formula & method & Si-Br distance in the transition state (breaking bond) [Å] & magnitude of the transition state's imaginary frequency (rigid slab) [cm-1] & net Bader charge on the adsorbate in the transition state [e] & zero-point correction to the forward barrier [eV] \\
\hline
the reaction SiBrN(CH3)2* → SiN(CH3)2* + Br* on Si-terminated Mo5Si3(110) & rev-vdW-DF2 & 2.90 & 78 & -0.34 & 0.00 \\